Simulation summary

## restructured bare (010) surface of β-Ga<sub>2</sub>O<sub>3</sub> following adsorption of 10.2 molecules of HCl per square nanometer, simulation cell with a 1.37 nm² cross-section parallel to the surface
r2SCAN+rVV10 results
remark: a rebuilt layer, which a real surface needn't reach; from a provisional projection
average O-Ga back-bond ICOHP after surface modification (unbroken bonds, surface O with 1 added H): -5.17 eV